Calculated properties

When In5N2As3 (I-4m2) is calculated with DFT (PBEsol), the elastic stiffness c44 is 35.77 GPa, the νH is 0.330, the Vickers hardness predicted by an empirical model is 4.496 GPa, the isotropic aggregate VP is 4.353 km/s, the S-wave velocity of the polycrystalline material is 2.195 km/s and the ΘD (elastic) is 260.6 K.
We ran PET-OMAD-S+D3(BJ) (machine-learned potential) on NaCa2AsO (P4/mmm) and found that its elastic stiffness c44 is 44.19 GPa, its νH is 0.184, its isotropic aggregate VP is 6.231 km/s, its S-wave velocity of the polycrystalline material is 3.877 km/s and its ΘD (elastic) is 483.5 K.
We ran EAM (force field) on Ti4Ag (I4/mmm) and found that its elastic stiffness c44 is 50.80 GPa, its νH is 0.354, its isotropic aggregate VP is 5.020 km/s, its S-wave velocity of the polycrystalline material is 2.385 km/s and its ΘD (elastic) is 305.3 K.
When TaTiN (P-3m1) is calculated with PET-MAD-S 1.6 (machine-learned potential), the elastic stiffness c44 is 95.37 GPa, the νH is 0.274, the isotropic aggregate VP is 5.652 km/s, the S-wave velocity of the polycrystalline material is 3.153 km/s and the ΘD (elastic) is 446.0 K.